Calculated properties

Q: What does BEEF-vdW give for a Ru-for-Nb substitution (site 1 of 2) in triclinic BiNbO₄ (P-1, #2) (1 in every 4 substituted)?
A: The M_tot per cell is 3 μB and the largest single-site spin moment (m_max) is 1.829 μB.